DFT results

formula & symmetry & system & theory & result \\
\hline
Zn3Ta2O8 & No. 15 & - & r²SCAN+rVV10 & electron density-of-states effective mass 0.84 m_0; m*_DOS,h 10.46 m_0; minimum energy separation to the next conduction band for states near the CBM 0.06 eV; m*_e along the lightest axis 0.53 m_0; electron effective mass in the heaviest direction 1.64 m_0; absolute CBM offset between spin channels 0.00 eV \\
CuTl2As & R3m & - & r²SCAN & calculated density 8.63 g/cm^3; energy above the lowest-energy combination of other phases -22 meV per atom; atomisation energy per atom 2.78 eV per atom; DOS at E_F 0.21 per eV per atom \\
RuRh4 & I4/m & (110) surface & r²SCAN & surface energy σ 2.82 J/m² \\
MgZnSeS & No. 160 & - & r²SCAN+U, scaled to measurement & r²SCAN+U emission energy E_em of Mn²⁺ 2.31 eV \\
Y2PbO & No. 122 & - & HSE & calculated E_g (direct) 0.40 eV \\
Ba16Cu31InO32 & C2/m & - & HSE & calculated energy gap 1.80 eV \\
Pd13Ga2 & P-1 & - & r²SCAN & V/N 14.8 Å³/atom \\
GaAl7V24O72 & No. 2 & - & r²SCAN & net spin moment 0.00 Bohr magnetons per atom \\